crystal & symmetry & theory & remark & ΔE_mix vs. P6/mmm YCo5 and P6/mmm YIr5 [meV atom⁻¹] \\
\hline
YCoIr4 & Cmmm, orthorhombic & MACE-MPA-0 (machine-learned potential) & doubtful: the cell and its end members may not have kept one structure & -39.32 \\